Simulation summary

Compound	Symmetry	System	Method	Remark	Result
α-Bi2Se3	-	interstitial F, under the most favourable growth conditions for the dopant, Δμ_F = -3.2 eV relative to the elemental phase	r2SCAN+rVV10 with HSE06 band edges	a lower state may be missing; not checked against measurements	charge-state +1 formation energy (EF at the VB maximum) 1.07 eV; charge-state -1 formation energy (EF at the VB maximum) 1.55 eV; defect formation energy at mid-gap 1.15 eV
V_O+H near the SiO2/relaxed Si0.25Ge0.75(001) interface	-	d_int = 0.0 Å (in a-SiO2, from interface #1)	hybrid DFT (HSE06)	one site in one model; not checked against measurements	hydrogen binding energy (positive when bound, relative to the free atom) for a charge-conserving reaction at q = 0 1.03 eV; hydrogen binding energy (positive when bound, relative to the free atom) for a charge-conserving reaction at q = -1 4.23 eV; binding energy with respect to free atomic hydrogen (positive if favorable) for a Fermi level at the Si0.25Ge0.75 valence band edge 1.55 eV; binding energy with respect to free atomic hydrogen for a mid-gap Fermi level in Si0.25Ge0.75 (positive means favourable) 1.34 eV; Eb vs. free H atom (EF = Ec of Si0.25Ge0.75, > 0 if bound) 1.75 eV
α-quartz SiO2(10-10) with 7.6 vicinal SiOH/nm²	-	band of the Si-O stretch of O bonded to Hf and Si (mixed with the bend of OH bonded to Hf and Si; one mode per cell) at the reacting site after the step O-H* + HfCl4 → O-HfCl3* + HCl, cell covering 1.3 square nanometres	DFT-PBEsol	such values missed their lab check in r2SCAN+rVV10; the product may have lower forms	harmonic frequency 1043 cm^-1
the gas-phase ligand exchange GeH3Cl + AlH3 → GeH4 + AlH2Cl	-	-	PW6B95-D3(BJ)//ωB97X-D3(BJ)	not checked against measurements	298 K reaction enthalpy -96.9 kJ mol⁻¹
reaction AlH3(N(CH3)3)* → AlH3* + N(CH3)3* on Al/Co-terminated CoAl(110) precovered with 6.6 Cl per nm²	-	0.91 nm² of surface per periodic cell	r2SCAN+rVV10//rev-vdW-DF2	the same calculation in rev-vdW-DF2 missed its lab check on clean surfaces' barriers; no saddle was found on the path; the slab's lower magnetic state isn't used	apparent barrier along the proposed path, referenced to the gas-phase reactant -1.98 eV
third intermediate in the aqueous cleavage of the Si-O bond of Si(NH2)(OH)2-OSiH3 (a cluster model of silicon oxynitride) by H2F3⁻	-	3 further explicit waters, etchant at 1 mol/L, associative path; at this point: adduct	ωB97M-V/SMD//B3LYP-D4	-	Wiberg bond order (WBO) of the silicon–oxygen bond to the leaving group 0.40; charge of the central Si in Knizia's intrinsic atomic orbital scheme 1.89 e; IAO atomic charge on the departing O atom -0.89 e
hydroxylated monoclinic HfO2 (-111) facet with 2.3 terminal OH and 2.3 μ-OH groups per nm²	-	surface Hf atom (bonded to 6 O, and to Cl of the adsorbate; 1.8 Å below the adsorbate-free surface's top heavy atom) beside the adsorbed product of the step O-H* + VOCl3 → O-VOCl2* + HCl, adsorbed at a surface density of 0.76 × 10¹⁴ per cm²	HSE06 ΔSCF on r2SCAN+rVV10 geometries	its lab check passed, but had no case like this; the product may have lower forms; less sure for a transition metal in a compound	ΔEB(Hf 4f7/2) relative to the substrate line 0.10 eV
perovskite CaTiO3 with 1 Bi for Ca and 1 Li for Ca in 8 formula units	-	lowest arrangement found, stress-free, space group Pm, pseudocubic axes a ≤ b ≤ c	DFT-PBEsol	not checked against measurements; the perovskite cell's tilts and polarity may come from its cation order	average M–X–M angle between connected octahedra 152.5 °; max(abs(α − 90°), abs(β − 90°), abs(γ − 90°)) 1.4 °
amorphous In-Ga-Zn-O (In:Ga:Zn = 1:2:1)	-	H atom (neighbours Zn at 1.62 Å (which has 3 O), In at 1.80 Å (5 O); nearest O at 2.64 and 2.72 Å; H at 1.90 Å) at an O vacancy holding two H (charge 0; as two H on metals; the missing O was bonded to 2 In, 1 Ga and 1 Zn; nearest metals Zn at 2.1 Å, In at 2.2 Å, Ga at 2.3 Å, In at 2.4 Å and In at 3.3 Å)	HSE06 on r2SCAN geometries	such values missed their lab check, which had only other elements; a learned potential made the glass	²H QCC (C_Q) 0.095 MHz; electric field gradient asymmetry parameter 0.14
borophosphosilicate glass with a 3:2:14 molar ratio of boron to phosphorus to silicon (model composition Si28B6P4O75)	-	reaction Si-O + H2S → Si-SH + H-O of one molecule with one Si-O bond, for cleavage of one 1.62 Å bond selected for a low transition-state energy, where the attacked Si has 4 O neighbors and the departing O has 2 Si neighbors, with an Si–O–Si angle of 144°	r2SCAN on r2SCAN+rVV10 geometries	barely checked against measurements; the glass is a bond-switching model; probably about 0.2 eV too low, to judge by coupled cluster on molecules	energy of the activated complex relative to the free gas and the bare glass 1.47 eV; activation energy Ea from the lowest-energy pre-reaction state at the bond 1.46 eV
R3m InGaZnO4 with Nb substituted for 6.25% of the In atoms (7.7×10²⁰ cm⁻³)	-	Ga and Zn each in their own layers, supercell of neutral dopants, lattice constants from undoped r2SCAN, 3m dopant site, SOC not included	LAK on r2SCAN geometries	not checked against measurements; another form is close in energy, and other methods may prefer it	Fermi energy referenced to the CBM (RBA, dopant-free host, same electron density) 0.971 eV; Fermi-level density of states N(EF) for the same number of electrons in rigid host bands 1.5e+21 per eV per cm³
an intermediate of the gas-phase ligand exchange TiF4 + SnCl4 → TiClF3 + SnCl3F	-	singlet, with both the old and the new bonds	ωB97M-V//ωB97X-D3(BJ)	not checked against measurements	H − H(separated reactants) at 298 K 27.9 kJ mol⁻¹
S vacancy near the a-Al2O3/monolayer-MoS2 interface	-	distance 1.5 Å from interface 1 into the MoS2 monolayer, site bonded to 3 Mo atoms	TASK	one site in one model; a broken-symmetry spin state; the same calculation in HSE06 missed its lab check	effective Hubbard correlation energy U of the defect at charge -1 0.61 eV
wurtzite CdS	P63mc	Ca on Cd's site	DD-RSH-CAM	a charge may not be stable	(+2/0) thermodynamic transition level above the valence band edge 0.04 eV; (+2/0) thermodynamic transition level below the conduction band edge 2.77 eV
oxygen-deficient, lanthanum-doped HfO2 in the tetragonal P42/nmc structure (compensating vacancies on 1.56% of O sites, dopants on 6.25% of cation sites and filling one by one the adjacent cation layers stacked along b of the polar cell)	-	unstrained Hf30La2O63 supercell	r2SCAN+rVV10	the tetragonal cell is distorted, and is tetragonal only on average	V/N_cation 33.71 Å^3
amorphous Ga-Zn oxide (Ga:Zn = 2:1)	-	Ga atom (with a share of the trapped electrons; neighbours O at 1.88, 1.89, 2.17 and 2.28 Å; nearest metal Zn at 2.30 Å; 2.79 Å from the defect) at an O vacancy holding one H (charge -1; as H on metal; the missing O was bonded to 3 Ga; nearest metals Ga at 1.5 Å, Ga at 2.0 Å, Zn at 2.7 Å, Ga at 2.8 Å and Zn at 3.4 Å)	HSE06 on r2SCAN geometries	such values missed their lab check; a learned potential made the glass; metals trap two of the electrons; the sign means little, as η is near 1	⁷¹Ga QCC (C_Q) 36.2 MHz; electric field gradient asymmetry parameter 0.95
SiH3(NMe2) adsorbed on fluorinated bixbyite In2O3(111), with 10.1 F per nm²	-	intact molecule, surface coverage 0.56 nm^-2	r2SCAN+rVV10	one of several forms of this termination	substrate deformation energy E_def,sub 0.50 eV; adsorbate strain energy (distortion/interaction analysis) 0.32 eV; interaction energy of adsorbate and substrate frozen in their adsorbed geometries -2.13 eV; Ec^nl contribution to E_ads -0.36 eV
reaction of adsorbed Al(CH3)2 with adsorbed CuCl to form adsorbed Al(CH3)2Cl and an adsorbed copper atom on Al/Cu-terminated θ-CuAl2(101)	-	-	r2SCAN+rVV10//rev-vdW-DF2	the same calculation in rev-vdW-DF2 missed its lab check; the saddle is only one stage's, and another may be higher; DFT didn't follow the whole path; the top lies below the separated reactants or products	activation barrier from reactants adsorbed at infinite separation -0.03 eV
single Sb adatom at an A step (with a square microfacet) of Re(0001)	-	-	transition-state theory on PBEsol with r2SCAN+rVV10's prefactor	the same calculation in r2SCAN+rVV10 missed its lab check on barriers	jump rate per path over the step edge to the lower terrace at 25 °C 400000 s⁻¹; jump rate per path over the step edge to the lower terrace at 100 °C 8.9e+06 s⁻¹; jump rate per path over the step edge to the lower terrace at 250 °C 3.1e+08 s⁻¹; jump rate per path over the step edge to the lower terrace at 400 °C 2.2e+09 s⁻¹
Pd2Si	P-62m	free-standing (0001) slab, 1.25 nm thick,, atomic layers: 7, termination: Pd/Si on both faces, cut 1.75 Å above the next Pd/Si layer, temperature: 300 K, transport direction: [11-20], projection: atomic spheres	DFT (r2SCAN)	-	fraction of the ballistic conductance carried by layer 1 from the top (Pd/Si) 15.9 %; fraction of the ballistic conductance carried by layer 2 from the top (Pd/Si) 13.1 %; fraction of the ballistic conductance carried by layer 3 from the top (Pd/Si) 15.3 %; fraction of the ballistic conductance carried by layer 4 from the top (Pd/Si) 11.5 %; fraction of the ballistic conductance carried by layer 5 from the top (Pd/Si) 15.3 %; fraction of the ballistic conductance carried by layer 6 from the top (Pd/Si) 13.0 %
In2S3 bilayer (α-In2Se3 type) with the upper layer fourfold side down on the lower layer fourfold side up, sliding from AcBbA BcCaB to AcBbA CaAbC	-	-4% in-plane biaxial strain, sites labeled bottom to top, uppercase for anions and lowercase for cations	rev-vdW-DF2	not checked against measurements; a layer's own planes slip at some shifts, so it may keep its form only by symmetry; this method probably binds layers somewhat too strongly	interlayer adhesion energy 16.06 meV/Å²
hexagonal BN	-	Al–O complex (Al_B–O_N), at the measured lattice, charge +1, atom: Al with 3 N at 1.74 to 2.01 Å and 1 O at 1.79 Å, part of the defect	HSE06 ΔSCF on r2SCAN geometries	such values missed their lab check, which had only other elements	Al 2p binding energy minus that of aluminum substituting for boron in charge state 0 2.11 eV
MgO	Fm-3m	Nb substituting for Mg, charge +1, spin 1, about D4h symmetry, nucleus: Nb with 6 O at 2.11 to 2.18 Å, part of the defect and with the most spin	DD-PBE0 on HSE06 geometries	-	N↑ − N↓ in the atom's Voronoi cell 1.517 electrons
neutral aqueous hydrolysis of InCl2(H2O)–PH2 (a cluster mimicking InP) at the In–P bond	-	hydrolysis pathway, in pure water, 3 extra water molecules treated explicitly	ωB97M-V/SMD//B3LYP-D4	this method missed its lab check; includes the metal's uptake of water; the metal may hold too few waters	ΔG(separated reactants → product complex) at 25 °C 25.8 kJ mol⁻¹